Q: What does PBEsol give for ZrSnTaSe4Te2 [Cm]?
A: The DOS within ~0.4 eV of E_F is 0.372 states/eV per atom, the G_Hill is 15.11 GPa, the Young's modulus E in the Hill approximation is 37.26 GPa, the highest zone-center phonon frequency of the computed cell is 237.0 cm⁻¹, the Voigt-Reuss-Hill Poisson ratio ν_VRH is 0.233 and the polycrystalline P-wave velocity is 2.539 km s⁻¹.

Task: estimate the HSE12 result for Co6Zn3Si2Ge [Cmmm] (biaxial ε_∥ = +1%, (001) plane).
Answer: DOS within ~0.4 eV of E_F 0.282 states/eV per atom, elastic strain energy 2.416 meV/atom and average in-plane stress (tensile positive) 3.432 GPa

Task: estimate the r2SCAN result for Ba6SrCa2Zn3 [Cmm2].
Answer: DOS within ~0.4 eV of E_F 1.121 states/eV per atom

Q: What does HSE06+D3(BJ) give for TaPt2S3TeSe2 [Cm]?
A: The DOS within ~0.4 eV of E_F is 0.273 states/eV per atom and the mixing energy relative to TaPt2S3Se3 and TaPt2S3Te3 in the Cm structure is -32.01 meV/atom.